hexagonal magnesium sulfide (P63mc) by r²SCAN -> hole eff. mass (ab plane) 3.4 m0, hole mass parallel to the c-axis 1.1 m0
TmSc2In3Se6 (C2/m) by r2SCAN+rVV10 -> hole effective mass perpendicular to the ab plane 0.11 m0, m*h,a 0.41 m0, mh* (∥ b) 0.42 m0
orthorhombic Cs2Cd3SiAs4 (C222) by r2SCAN+rVV10 -> m*h,a 0.30 m0, hole mass parallel to the c-axis 0.34 m0, mh* (∥ b) 34 m0
monoclinic SrBiO3 (C2/c) by r²SCAN -> mh* (∥ b) 0.77 m0, hole effective mass mh* at 6° to the [101] axis 0.95 m0, hole effective mass mh* at 7° to the [10−1] axis 3.4 m0
orthorhombic Na2CuP (Cmcm) by r²SCAN -> hole mass parallel to the c-axis 0.48 m0, m*h,a 0.94 m0, mh* (∥ b) 1.5 m0
rhombohedral KNa2CrBr6 (R3) by r2SCAN+U+rVV10 -> hole eff. mass (ab plane) 12 m0, hole mass parallel to the c-axis 8.2 m0
monoclinic Ba2LaOsO6 (C2/m) by r²SCAN -> hole effective mass mh* at 2° from the (100) normal 1.7 m0, effective hole mass along a direction tilted 2° from the c axis 3.5 m0, mh* (∥ b) 3.6 m0
monoclinic KCr(CO3)(PO4) (P21) by r2SCAN+U -> mh* (∥ b) 1.4 m0, effective hole mass along a direction tilted 2° from the c axis 3.2 m0, hole effective mass mh* at 2° from the (100) normal 19 m0
Zn2CrTa2O8 (C2/c) by r2SCAN+U -> mh* (∥ b) 7.3 m0, hole effective mass mh* at 15° to the [10−1] axis 33 m0
monoclinic Bi3TiSbO9 (P21) by r²SCAN -> m*h,a 3.5 m0, mh* (∥ b) 3.9 m0, hole effective mass perpendicular to the ab plane 19 m0
orthorhombic Rb3Y2(BO3)3 (Pna21) by r²SCAN -> mh* (∥ b) 9.1 m0, hole mass parallel to the c-axis 15 m0
triclinic C32H30N10O4S2 (P-1) by r2SCAN+rVV10 -> mh* (6° from b) 14 m0, hole effective mass mh* at 20° from the (001) normal 32 m0
orthorhombic Mg2WO5 (Cmcm) by r²SCAN -> mh* (∥ b) 1.4 m0, hole mass parallel to the c-axis 1.6 m0, m*h,a 6.3 m0
monoclinic TbTm3(PO4)4 (Cm) by r²SCAN -> mh* (∥ b) 2.3 m0, effective mass of holes in the [10−1] direction 2.4 m0, effective mass of holes in the [101] direction 8.2 m0
tetragonal Ag2BeBr4 (I-42m) by r2SCAN+rVV10 -> hole eff. mass (ab plane) 1.7 m0, hole mass parallel to the c-axis 1.9 m0
ScBr3 (C2/m) by r2SCAN+rVV10 -> hole effective mass mh* at 17° from the (001) normal 0.84 m0, hole eff. mass (17° from a) 2.1 m0, mh* (∥ b) 4.9 m0
rhombohedral TlZn4Sb3O12 (R3) by r²SCAN -> hole eff. mass (ab plane) 3.4 m0, hole mass parallel to the c-axis 2.2 m0
tetragonal SrYF5 (P4/mmm) by r²SCAN -> hole eff. mass (ab plane) 18 m0, hole mass parallel to the c-axis 4.2 m0
tetragonal Tl2HfI5Br (I4mm) by r2SCAN+rVV10 -> hole eff. mass (ab plane) 1.1 m0, hole mass parallel to the c-axis 0.62 m0
orthorhombic BaCaZnSb2 (Cmc21) by r2SCAN+rVV10 -> hole mass parallel to the c-axis 0.16 m0, m*h,a 0.74 m0, mh* (∥ b) 1.3 m0
rhombohedral RbDyS2 (R-3m) by r2SCAN+rVV10 -> hole eff. mass (ab plane) 0.61 m0, hole mass parallel to the c-axis 4.3 m0
monoclinic C13H14N2O2S (P21) by r2SCAN+rVV10 -> mh* (∥ b) 5.0 m0, m*h,a 26 m0
triclinic C30H14CuF8O4 (P-1) by r2SCAN+rVV10 -> effective mass of holes in the [1−10] direction 8.1 m0
monoclinic Ca2MnIrO6 (P21/m) by r2SCAN+U -> effective mass of holes in the [10−1] direction 0.40 m0, mh* (∥ b) 1.9 m0, hole effective mass mh* at 4° to the [101] axis 3.4 m0